Calculated properties

* SiGe:Zn (F-43m, [Zn] = 1.5×10²¹ cm⁻³, 6.25% of the Ge sublattice), non-SOC calculation, ordered alloy host at its undoped r2SCAN lattice constants, periodic neutral impurity array: r²SCAN (remark: not checked against measurements) free-hole density normalized to the dopant density (p/N$_{dop}$) 2